First-principles data

(100) face of Si0.5Ge0.5 with a dimer reconstruction of 2×1 periodicity and one chemisorbed hydrogen per dimer atom, recoil ejection of GeH from the surface, kick along the outward normal to the group GeH as a whole, which has 1 Ge-Ge and 2 Ge-Si bonds to the surface and whose Ge lies 1.46 Å below the highest atom, 1.22 nm² cell at 0 K, one trajectory after a recoil of 9.53 eV by r2SCAN molecular dynamics -> net restoring force F acting on the recoiling GeH at 10.32 fs 3.09 eV/Å, net restoring force F acting on the recoiling GeH at 21.69 fs 4.21 eV/Å, net restoring force F acting on the recoiling GeH at 35.46 fs 3.52 eV/Å, net restoring force F acting on the recoiling GeH at 50.18 fs 1.81 eV/Å, net restoring force F acting on the recoiling GeH at 68.05 fs 1.61 eV/Å, net restoring force F acting on the recoiling GeH at 88.24 fs 1.22 eV/Å